Simulation summary

According to r2SCAN meta-GGA, monoclinic AsCu3S3Se (space group Cm) ((010) in-plane biaxial strain of -0.75%) has an a of 7.515 Å, a lattice parameter b of 7.554 Å, a unit cell dimension c of 6.455 Å, a ρ of 4.889 g cm⁻³, a mean nearest-neighbour (NN) spacing of 2.274 Å and a shortest S–X distance (X in the first shell) of 2.255 Å. At the r2SCAN meta-GGA level, tetragonal As2V3 (space group P4/m) (remark: doubtful) shows an a of 9.494 Å, a unit cell dimension c of 3.339 Å, a ρ of 6.679 g cm⁻³ and a mean nearest-neighbour (NN) spacing of 2.487 Å. Experimentally, it has a = 9.413, c = 3.336 Å (single crystal, X-ray diffraction).